Computed values

Si: silicon with 1 C and 1 Si added, in charge state +2, structure a906b6 was studied in r²SCAN, where its relative energy (starting structure = 0) equals -0.30 eV. HfO2: the (−111) surface of monoclinic HfO2 with 2 F and 1 H added, structure 91c096 was studied in r²SCAN, where its relative energy (starting structure = 0) equals -2.13 eV. Within r²SCAN, Al2O3: the α-Al2O3(0001) surface with 2 F, 2 O and 2 H added, structure 9fb915 is found to have a relative energy (starting structure = 0) of -5.89 eV. MgO: MgO with 1 C, 1 O and 3 H added, and 1 Mg removed, in charge state +1, structure 0f4af7 was studied in PBEsol, where its relative energy (starting structure = 0) equals 0.02 eV. SiC: 4H-SiC with 2 Al and 3 C added, and 2 Si removed, in charge state −1, structure bd415a was studied in PBEsol, where its relative energy (starting structure = 0) equals 0.66 eV. Within PBEsol, TiN: the TiN(001) surface with 1 N, 1 Si and 1 Ti added, structure db3aab is found to have a relative energy (starting structure = 0) of -0.31 eV. AlN host cell + 1 C − 1 Al − 2 N (total charge +1, geometry 983229) was studied in PBEsol, where its relative energy (starting structure = 0) equals -2.30 eV. Ge: germanium with 2 C and 1 N added, and 4 Ge removed, in charge state −1, structure fd7cac was studied in PBEsol, where its relative energy (starting structure = 0) equals -0.33 eV. Within PBEsol, MoS2: monolayer MoS2 with 4 O added, structure 34ced9 is found to have a relative energy (starting structure = 0) of -0.49 eV.